Within r2SCAN+rVV10, NaRbPH (P3m1, trigonal) is found to have an E above hull of 6 meV atom⁻¹, a cohesive energy per atom of 2.39 eV per atom and a mass density of 2.39 g cm⁻³.
Within r2SCAN, Pt₂Ni (P-3m1, trigonal) is found to have an interband imaginary permittivity ε″ at 3 eV of 13 and an interband imaginary permittivity ε″ at 5 eV of 5.0.
Within r2SCAN+rVV10, Y4AlTe3 (Cmmm) is found to have a plasma frequency of 3.36 eV, a root mean square (RMS) electron velocity on the Fermi surface of 5.55 ×10⁵ m/s, a ρλ of 25.7 ×10⁻¹⁶ Ω m², a plasma frequency along the direction where it is lowest of 3.07 eV, an ωp,max of 3.50 eV and a figure of merit ρλ along the optimal transport axis of 23.3 ×10⁻¹⁶ Ω m².
Within r2SCAN, In₂Sr₂BaO₆ (I4/mmm, tetragonal) is found to have a pressure derivative of the band gap of 14.0 meV/GPa, a theoretical V(dE_g/dV) of -1.47 eV, a theoretical rate of change of the minimum vertical gap with the natural logarithm of volume of -2.95 eV and a K of 105 GPa.
Within r2SCAN, AlPtTa₆ (Pm-3, cubic) is found to have an interband imaginary permittivity ε″ at 3 eV of 17 and an interband imaginary permittivity ε″ at 5 eV of 11.
PuCa₂Na₃O₆ (C2/m, monoclinic) was studied in r2SCAN, where its DOS effective mass md* of the conduction band equals 35 mₑ, its conduction band effective density of states Nc at 300 K equals 5.1e+21 cm^-3, its separation between the lowest conduction band and the next one of the same spin equals 0.37 eV, its mh equals 23 mₑ, its density of states effective mass of holes equals 16 mₑ and its VB effective density of states at 300 K equals 1.6e+21 cm^-3.
NpTlSe₂F (P2₁/m, monoclinic) was studied in r2SCAN+rVV10 shifted to the HSE06 gap, where its refractive index extrapolated to infinite wavelength equals 2.46, its electronic contribution to the dielectric constant equals 6.03, its index of refraction at 589 nm equals 2.78, its long-wavelength Δn equals 0.384, its birefringence (λ = 589 nm) equals 0.670 and its direct optical absorption onset E_onset at 1 μm⁻¹ equals 2.12 eV.
Within r2SCAN, Sn₄Cu₄La₃ (Immm, orthorhombic) is found to have a maximum ρλ over the transport axes of 46.4 ×10⁻¹⁶ Ω m².